We ran r2SCAN+rVV10 on the etch step (*Ge)GeH(OH)2 + HCl(g) → *GeH + GeHCl(OH)2(g) (HCl breaking the last Ge-Ge back bond) on (111) surface of germanium with every outermost atom terminated by a single hydrogen atom (1.25 nm² slab model) and found that its ZPE correction to the activation energy from the adsorbed state is -0.06 eV, its ZPE(TS) − ZPE(separated reactants) is -0.01 eV, its ZPE(adsorbed reactant state) − ZPE(separated reactants) is 0.05 eV and its ΔE_ZPE (separated reactants → separated products) is 0.03 eV.
We ran r2SCAN+rVV10 on the reaction N-H* + InMe3 → N-InMe2* + CH4 (first ligand exchange) on amorphous Si3N4 with 4.3 NH2 and 4.3 NH per nm² (1.16 nm² cell) (remark: one patch of a glass that a learned potential made) and found that its zero-point energy correction to the activation barrier from the adsorbed state is -0.14 eV, its zero-point energy of the transition state relative to that of the isolated reactants is -0.09 eV and its vibrational zero-point contribution to the adsorption energy ΔE_ads in the pre-reaction complex is 0.05 eV.
When the etch step (*Ge)(*Si)SiF2 + HF(g) + H2O(g) → (*Ge)SiF3 + *SiH + H2O(g) (HF breaking the Si-Si back bond, with H2O as the proton's relay; once the site has reacted with 1 HF) on Si0.5Ge0.5(100)-(2×1), with one H on each dimer atom (at the Si that starts bonded to F at 1.60, F at 1.61, Si at 2.35 and Ge at 2.39 Å, whose 2.35 Å bond breaks, 1.22 nm² cell) is calculated with r2SCAN+rVV10 (remark: one random arrangement of the alloy), the ZPE correction to the activation energy from the adsorbed state is -0.05 eV, the ZPE(TS) − ZPE(separated reactants) is 0.10 eV, the ZPE contribution to E_coads of both molecules before reaction is 0.15 eV and the ΔE_ZPE (separated reactants → separated products) is 0.04 eV.
When the etch step (*O)Si(CH3)3 + HF(g) + H2O(g) → *OH + H2O(g) + SiF(CH3)3(g) (HF breaking the last Si-O back bond, with H2O as the proton's relay) on TMS-capped α-cristobalite SiO2(101) (2.4 OTMS/nm², 2.4 OH/nm²) (A = 1.63 nm² per surface cell) is calculated with r2SCAN+rVV10, the zero-point correction to the activation barrier from the adsorbed state is -0.01 eV, the zero-point correction to the apparent activation barrier, measured from the separated reactants is 0.18 eV, the zero-point correction to the joint adsorption energy of both molecules before they react is 0.19 eV and the ZPVE correction to ΔE_rxn (separated products relative to separated reactants) is 0.02 eV.
We ran r2SCAN+rVV10 on the etch step (*Si)2(*SiH)Si• + C2F6(g) → (*Si)2(*SiH)SiF + CF3(CF2)(g) (the dangling bond taking F from C2F6) on hydrogen-passivated Si(100)-2×1 surface with one hydrogen atom on each dimer atom (1.18 nm² slab model) and found that its ZPE correction to the activation energy from the adsorbed state is -0.08 eV, its ZPE(TS) − ZPE(separated reactants) is -0.06 eV, its ZPE(adsorbed reactant state) − ZPE(separated reactants) is 0.02 eV and its ΔE_ZPE (separated reactants → separated products) is -0.05 eV.
When the reaction O-WCl4* + H2O → O-WCl3(OH)* + HCl (co-reactant's ligand exchange; following O-H* + WCl5 → O-WCl4* + HCl; the grafted W is bonded to one O of the surface) on hydroxyl-covered α-Al2O3(0001) surface bearing 15.3 bridging OH groups nm⁻² (lateral cell area of 1.37 nm²) is calculated with r2SCAN+rVV10, the zero-point energy correction to the activation energy from the adsorbed state is -0.05 eV, the ΔZPE of the transition state relative to the separated reactants is 0.06 eV, the change in the pre-reaction adsorption energy on including ZPE is 0.11 eV and the ZPE(separated products) − ZPE(separated reactants) is -0.05 eV.
When the ligand transfer F* + SiFCl3 → Cl* + SiF2Cl2, which hands Cl to a top La atom (originally bonded to 9 F) on LaF3(0001) surface (A = 1.33 nm² per surface cell) is calculated with r2SCAN+rVV10 (remark: other bonds change too), the zero-point correction to the activation barrier from the adsorbed state is -0.01 eV, the zero-point correction to the apparent activation barrier, measured from the separated reactants is 0.03 eV, the ZPE contribution to the adsorption energy of the unreacted adsorbed state is 0.03 eV and the ZPVE correction to ΔE_rxn (separated products relative to separated reactants) is 0.02 eV.
We ran r2SCAN+rVV10 on the etch step NF3(g) → 2 F (each on 1 Zr) + F (on 2 Zr) + N (on 1 O), which forms NO, with the surface's Zr-O and Zr-O parted, where the NO is held as a cation (NF3 breaking its N-F bond) on adsorbate-free m-ZrO2(-111) (A = 1.33 nm² per surface cell) and found that its zero-point correction to the activation barrier from the adsorbed state is -0.04 eV, its zero-point correction to the apparent activation barrier, measured from the separated reactants is -0.01 eV, its ZPE contribution to the adsorption energy of the unreacted adsorbed state is 0.04 eV and its ΔZPE of reaction (separated reactants → product) is 0.01 eV.
We ran r2SCAN+rVV10 on the ligand transfer F* + Sn(acac)2 → acac* + SnF(acac), which hands acac to a top Al atom (originally bonded to 6 F) on α-AlF3(01-12), six-coordinated site (A = 1.92 nm² per surface cell) (remark: the saddle may be that of another motion) and found that its zero-point correction to the activation barrier (from an intermediate) is -0.03 eV and its zero-point correction to the apparent activation barrier, measured from the separated reactants is 0.01 eV.
When the etch step *RuO2 + *Cl → RuO2Cl(g) (the Ru is an adatom, and takes Cl from the terrace) on Ru(10-10) with 1.1×10¹⁴ Cl/cm² on its terrace (A = 0.92 nm² per surface cell) is calculated with r2SCAN+rVV10 (remark: its electronic state is in doubt; r2SCAN+rVV10's magnetism here may be an artefact), the ZPE correction to the activation energy is -0.01 eV.
We ran r2SCAN+rVV10 on the etch step CF4(g) → CF3 (near the surface, with no covalent bond to it) + F (on 1 Ti) (CF4 breaking its C-F bond) on clean TiC(100) (A = 1.21 nm² per surface cell) and found that its zero-point correction to the activation barrier from the adsorbed state is -0.10 eV, its zero-point correction to the apparent activation barrier, measured from the separated reactants is -0.09 eV, its ZPE contribution to the adsorption energy of the unreacted adsorbed state is 0.02 eV and its ΔZPE of reaction (separated reactants → product) is -0.08 eV.
We ran r2SCAN+rVV10 on the reaction CH3* + H* → CH4(g) (recombinative desorption) at the two atoms of one dimer (Si-CH3 and Si-H) on otherwise H-terminated 3C-SiC(001)-(2×1) surface (lateral cell area of 1.52 nm²) (remark: other bonds change too) and found that its zero-point energy correction to the activation energy is -0.12 eV and its difference in zero-point energy between the separated products and the reactant state (products minus reactant) is -0.06 eV.
When the etch step *OH + *OH → *O + H2O(g) (H2O forming from OH and a neighbouring OH; once the site has reacted with 2 HF) on clean (010) face of beta-Ga2O3 (1.37 nm² slab model) is calculated with r2SCAN+rVV10 (remark: the initial surface may have a lower form; the saddle covers only a later part of the step; the surface is metastable, as it has a lower form), the ZPE correction to the activation barrier is -0.10 eV.
When the reaction GaCl(g) + NH2* → NH(GaHCl)* (insertion in a surface bond) at a surface In atom on (0001) surface of InN, hydrogen-terminated away from the reaction site (0.75 ML H coverage, H on an adjacent In, 1.30 nm² surface cell) is calculated with r2SCAN+rVV10 (remark: other bonds change too; the surface rearranged as it relaxed), the zero-point contribution to the forward activation energy, from the start of the path is -0.18 eV, the ΔZPE of the transition state relative to the separated reactants is -0.16 eV and the ΔZPE of reaction (separated reactants → product) is -0.10 eV.
When the ligand transfer F* + SiFCl3 → Cl* + SiF2Cl2, which hands Cl to a top Zn atom (originally bonded to 4 F and 1 O) on F-terminated wurtzite ZnO(10-10) with 11.9 F/nm² (A = 1.34 nm² per surface cell) is calculated with r2SCAN+rVV10 (remark: the surface is metastable, as it has a lower form), the zero-point correction to the activation barrier from the adsorbed state is 0.00 eV, the zero-point correction to the apparent activation barrier, measured from the separated reactants is 0.01 eV, the ZPE contribution to the adsorption energy of the unreacted adsorbed state is 0.01 eV and the ZPVE correction to ΔE_rxn (separated products relative to separated reactants) is 0.01 eV.
When the ligand transfer F* + AlCl(CH3)2 → CH3* + AlFCl(CH3), which hands CH3 to a top Zn atom (originally bonded to 5 F; already with 1 CH3 in place of as many F) on ZnF2(110) (1.65 nm² cell) is calculated with r2SCAN+rVV10, the zero-point correction to the activation barrier from the adsorbed state is 0.00 eV, the zero-point correction to the apparent activation barrier, measured from the separated reactants is 0.04 eV and the ZPE contribution to the adsorption energy of the unreacted adsorbed state is 0.03 eV.
We ran r2SCAN+rVV10 on the reaction AlMe3 → AlMe2* + Me* (dissociative adsorption) on clean GaAs(110) (lateral cell area of 1.35 nm²) and found that its zero-point energy correction to the activation energy from the adsorbed state is -0.01 eV, its ΔZPE of the transition state relative to the separated reactants is 0.06 eV, its change in the pre-reaction adsorption energy on including ZPE is 0.08 eV and its ΔZPE of reaction (separated reactants → product) is 0.07 eV.
We ran r2SCAN+rVV10 on the reaction Ga(CH3)2* → GaCH3* + CH3* (decomposition of an adsorbed fragment; the group's CH3 moves to a surface Al atom that is three or more bonds from its site, and its Ga atom bonds to a surface As atom that is two bonds from its site) at two bonded surface atoms (Al-CH3 and As-Ga(CH3)2) on otherwise adsorbate-free AlAs(110) surface (lateral cell area of 1.36 nm²) and found that its zero-point energy correction to the activation energy is -0.02 eV and its zero-point vibrational contribution to the energy of reaction is -0.01 eV.
We ran r2SCAN+rVV10 on the reaction SiH2Cl2(g) + NH2* → NH(SiH2Cl)* + HCl(g) (exchange with a surface group; the molecule's Si atom gives one of its own H atoms to the leaving group, and takes the surface's) at a surface Ga atom on otherwise H-covered GaN(0001) (H on three top atoms in four, a neighbouring Ga bears H, 1.05 nm² cell) (remark: other bonds change too; the saddle covers only a later part of the step; the surface rearranged as it relaxed) and found that its zero-point contribution to the forward activation energy, from the start of the path is -0.10 eV and its ΔZPE of the transition state relative to the separated reactants is -0.06 eV.
When the etch step *PH2 + *PH → *P + PH3(g) (PH3 forming from PH2 and a neighbouring PH; once the site has reacted with 3 HCl) on clean InP(110) (A = 1.47 nm² per surface cell) is calculated with r2SCAN+rVV10 (remark: the initial surface may have a lower form; the reference surface relaxed to a lower form; the saddle covers only a later part of the step), the ΔZPE‡ (relative to the start of the reaction path) is -0.08 eV.
We ran r2SCAN+rVV10 on the reaction Zn(CH3)2(g) → ZnCH3* + CH3* (dissociative adsorption; ZnCH3 goes to the Sb atom and CH3 to the Ga atom) at two bonded surface atoms (bare Ga and bare Sb) on clean GaSb(110) surface (lateral cell area of 1.58 nm²) and found that its zero-point energy correction to the activation energy from the adsorbed state is 0.01 eV, its ΔZPE of the transition state relative to the separated reactants is 0.03 eV, its change in the pre-reaction adsorption energy on including ZPE is 0.01 eV and its ΔZPE of reaction (separated reactants → product) is 0.05 eV.
When the reaction H(g) + F* → HF(g) (abstraction by a radical) at a surface C atom on otherwise H-passivated diamond(001)-2×1 (adjacent C-H group, surface supercell of 1.01 nm²) is calculated with r2SCAN+rVV10, the zero-point energy correction to the activation energy from the adsorbed state is -0.01 eV, the ΔZPE of the transition state relative to the separated reactants is 0.01 eV, the change in the pre-reaction adsorption energy on including ZPE is 0.02 eV and the ZPE(separated products) − ZPE(separated reactants) is 0.15 eV.
We ran r2SCAN+rVV10 on the etch step PF3(g) → F (on 2 Mg) + PF2 (on 2 Mg and 1 O), with the surface's Mg-O parted (PF3 breaking its P-F bond) on clean MgO(100) surface (1.41 nm² slab model) (remark: the path starts from an adduct; the saddle covers only a later part of the step; the saddle may be that of another motion) and found that its zero-point correction to the activation barrier (from the start of the path) is -0.01 eV.
When the reaction Zr(NEtMe)4 → Zr(NEtMe)3* + NEtMe* (dissociative adsorption) on clean TiN(100) (lateral cell area of 1.16 nm²) is calculated with r2SCAN+rVV10 (remark: crowded by its periodic images; the saddle covers only a later part of the step), the zero-point energy correction to the activation energy from the adsorbed state is 0.00 eV and the ΔZPE of the transition state relative to the separated reactants is 0.01 eV.
We ran r2SCAN+rVV10 on the reaction W(CO)5* → W(CO)4* + CO* (further dissociation; following W(CO)6 → W(CO)5* + CO*; the grafted W is bonded to four Cu of the surface) on bare Cu(111) (0.88 nm² cell) and found that its zero-point energy correction to the activation energy is -0.03 eV and its zero-point vibrational contribution to the energy of reaction is -0.04 eV.
We ran r2SCAN+rVV10 on the ligand transfer F* + Al(CH3)2(OCH3) → OCH3* + AlF(CH3)2, which hands OCH3 to a top Zr atom (originally bonded to 6 F) on β-ZrF4(100) (1.54 nm² cell) and found that its zero-point correction to the activation barrier from the adsorbed state is -0.02 eV, its zero-point correction to the apparent activation barrier, measured from the separated reactants is 0.01 eV, its ZPE contribution to the adsorption energy of the unreacted adsorbed state is 0.03 eV and its ZPVE correction to ΔE_rxn (separated products relative to separated reactants) is 0.00 eV.
When the reaction PH3(g) → PH2* + H* (dissociative adsorption; PH2 goes to the Al rest atom and H to the Al adatom) at an adatom and the nearest rest atom (bare Al and bare Al) on 2×2 Al-adatom reconstruction of clean AlN(0001) (lateral cell size 1.00 nm²) is calculated with r2SCAN+rVV10, the zero-point energy correction to the activation barrier from the adsorbed state is -0.13 eV, the zero-point energy of the transition state relative to that of the isolated reactants is -0.03 eV and the vibrational zero-point contribution to the adsorption energy ΔE_ads in the pre-reaction complex is 0.11 eV.
We ran r2SCAN+rVV10 on the reaction In (adatom) + As (top layer) → In (top layer) + As (adatom) (an adatom's exchange into the top layer) on clean Si(001)-(2×1) capped with a single atomic layer of As (lateral cell area of 2.36 nm²) and found that its zero-point energy correction to the activation energy is -0.01 eV and its zero-point vibrational contribution to the energy of reaction is 0.00 eV.
We ran r2SCAN+rVV10 on the reaction O-H* + SnBr4 → O-SnBr3* + HBr (first ligand exchange) on hydroxylated bixbyite In2O3(111), with 3.4 bridging OH per nm² (1.78 nm² cell) (remark: the saddle may be that of another motion) and found that its ΔZPE of the activation barrier (from an intermediate) is -0.13 eV and its ΔZPE of the transition state relative to the separated reactants is -0.09 eV.